First-principles data

At the MACE-MPA-0 (machine-learned potential) level, LaYH$_2$O$_4$ (Pm) (1/1 superlattice) shows a formation energy of -2.8 eV per atom.
According to MACE-MPA-0 (machine-learned potential), TaVCo6 (Cmmm) (1 + 1 superlattice) has a formation energy of -0.1 eV per atom.
At the PBE level, ordered Zr$_{0.5}$Ti$_{0.5}$N (C2/m) (remark: doubtful: it includes the strain energy of another functional's geometry) shows a formation energy of -1.7 eV per atom.
According to PBE, intermetallic Ti$_2$NiCu (P4/nmm) has a formation energy of -0.2 eV per atom.
At the PBE level, ZrNbCN (Pmmm) (3/3 superlattice) shows a formation energy of -1.1 eV per atom.
At the PBE level, ordered Na$_{0.5}$Li$_{0.5}$TaO$_3$ (R3) (remark: doubtful: it includes the strain energy of another functional's geometry) shows a formation energy of -2.6 eV per atom.
At the r2SCAN+SOC level, intermetallic La$_6$LuSc (Pmm2) (1/1 superlattice) (remark: doubtful: it includes the strain energy of another functional's geometry) shows a formation energy of 0.1 eV per atom.
According to r2SCAN, RbCuS$_2$ (rubidium copper sulfide) (Cmcm) has a formation energy of -0.7 eV per atom.
At the PBEsol level, Pb$_3$CdSe$_2$S$_2$ (R-3m) (4/4 superlattice) shows a formation energy of -0.5 eV per atom.
At the PBEsol level, SnCdSeS (R-3m) (4/4 superlattice) shows a formation energy of -0.5 eV per atom.
According to PBE, ZnPbHg$_2$S$_2$Te$_2$ (P3m1) (2/2 superlattice) has a formation energy of -0.2 eV per atom.
According to rev-vdW-DF2, ordered In$_{0.75}$Ga$_{0.25}$Te$_{0.5}$Se$_{0.25}$S$_{0.25}$ (P3m1) (3/3 superlattice) has a formation energy of -0.4 eV per atom.
According to r2SCAN, C15 HfV$_2$ has a formation energy of 0.1 eV per atom.
According to LDA, a sheet of Sc2SeTe2 (remark: doubtful: it includes the strain energy of another functional's geometry) has a formation energy of -1.3 eV per atom.
According to WC, ordered Ta$_{0.5}$Nb$_{0.5}$SiC$_2$ (P3m1) (1/1 superlattice) (remark: doubtful: it includes the strain energy of another functional's geometry) has a formation energy of 0.1 eV per atom.
According to r2SCAN, ordered SnPbSeTe$_{0.5}$S$_{0.5}$ (P4/mmm) (3/3 superlattice) has a formation energy of -0.5 eV per atom.
According to PET-OMat-S (machine-learned potential), intermetallic CoPtNi (P3m1) has a formation energy of 0.0 eV per atom.
According to LDA, ordered Hf$_{0.5}$Zr$_{0.5}$STe$_{0.5}$Se$_{0.5}$ (Pm) (2/2 superlattice) (remark: doubtful: it includes the strain energy of another functional's geometry) has a formation energy of -1.4 eV per atom.
At the PET-MAD-S 1.6 (machine-learned potential) level, Al$_3$PAsSb (Cm) shows a formation energy of -0.5 eV per atom.
At the r2SCAN+rVV10 level, WMoCSi (P3m1) (remark: doubtful: it includes the strain energy of another functional's geometry) shows a formation energy of 0.0 eV per atom.
According to MACE-MPA-0 (machine-learned potential), Ag$_2$CuAuPd$_2$Sn$_2$ (Pm) (2/2 superlattice) has a formation energy of -0.2 eV per atom.
At the LDA level, LiAgPdO₂ (No. 44) (remark: doubtful: it includes the strain energy of another functional's geometry) shows a formation energy of -1.0 eV per atom.
At the PBE level, intermetallic SrGa$_2$ (I4$_1$/amd) shows a formation energy of -0.5 eV per atom.
At the PET-OMat-S (machine-learned potential) level, CdHgZn2Se2Te2 (Pm) (1 + 1 superlattice) shows a formation energy of -0.5 eV per atom.